Calculated properties

gas-phase reaction TiCl3(NEt2) → TiCl3(NHEt) + C2H4 by transition-state theory on ωB97M(2)//PBE0-D3(BJ) (remark: not checked against measurements) => decadic logarithm of k∞ in s⁻¹ at a temperature of 200 °C -18.5, decadic logarithm of k∞ in s⁻¹ at a temperature of 300 °C -12.8, decadic logarithm of k∞ in s⁻¹ at a temperature of 400 °C -8.8